Calculated properties

| compound | case | theory | remark | result |
|---|---|---|---|---|
| Mn substituting for Si at the Σ3 (112)[1-10] symmetric tilt grain boundary in fluorite CoSi2 | most stable site, one solute atom per 1.04 nm² | r²SCAN | - | distance between the manganese solute and its closest silicon neighbor 2.40 Å; distance between the manganese solute and its closest cobalt neighbor 2.41 Å; Bader charge of the manganese solute 0.66 e; Hirshfeld magnetic moment of the Mn solute 3.24 μ_B; Voronoi volume V<sub>V</sub> of solute Mn 13.4 Å³ |
| (0001) surface of β-Si<sub>3</sub>N<sub>4</sub> with NH<sub>2</sub> and NH coverages of 6.0 and 6.0 nm⁻² | N atom (in C4H13N2Si; bonded to H, C and Si; donating an H bond to N) of the adsorbed product of the step N-SiH2(NHtBu)* + NH2 → N-SiH(NH2)(NHtBu)* + H (earlier: SiH2(NHtBu)2 binds at N-H and loses NHtBu as tBuNH2), 0.67 nm⁻² coverage | PBEsol ΔSCF on r²SCAN+rVV10 geometries | its lab check passed, but had no case like this; the product may have lower forms | N 1s binding energy (referenced to the vacuum level of the adsorbate-free surface, calibrated to one measured line) 402.04 eV; N 1s BE shift from the substrate signal 1.49 eV |
| RuCp2 adsorbed on GaN(10-10), with one OH on each top Ga and one H on each top N | coverage 1.01 per nm², intact | HSE06-D3//r²SCAN+rVV10 | not checked against measurements | adsorption energy, negative when adsorption is favourable -0.63 eV |
| an N vacancy with added O near the interface of Al2O3 on GaN(0001) | 0.9 Å into the GaN from interface 2, the N face, (000-1), of GaN against Al2O3 | HSE06 | one site in one model; a lower state of another sort isn't counted; not checked against measurements | energy cost of removing the bound O as a free atom with the Fermi energy at the valence band edge E<sub>v</sub> of GaN 6.01 eV |